monoclinic La₄GeSb₂Se (space group P2/m) by r2SCAN+rVV10 → resistivity times mean free path along worst axis 129 ×10⁻¹⁶ Ω m²
monoclinic GaY₆Se₃S₂ (space group C2/m) by r²SCAN → resistivity times mean free path along worst axis 25.5 ×10⁻¹⁶ Ω m²
Sr3Sn4 (space group Immm) by r²SCAN → resistivity times mean free path along worst axis 50.5 ×10⁻¹⁶ Ω m²
Zr3RhPt2ZnAl2 (space group Amm2) by r²SCAN → resistivity times mean free path along worst axis 37.8 ×10⁻¹⁶ Ω m²
monoclinic AlNiLa (space group P2₁/c) by r²SCAN → resistivity times mean free path along worst axis 43.6 ×10⁻¹⁶ Ω m²
monoclinic Sn₂Pd₂Ca (space group C2/m) by r²SCAN → resistivity times mean free path along worst axis 21.6 ×10⁻¹⁶ Ω m²
tetragonal Zr₂YGdSb₂ (space group I4mm) by r2SCAN+rVV10 → resistivity times mean free path along worst axis 91.2 ×10⁻¹⁶ Ω m²
monoclinic In₂Cu₃Pd₄ (space group C2/m) by r²SCAN → resistivity times mean free path along worst axis 13.6 ×10⁻¹⁶ Ω m²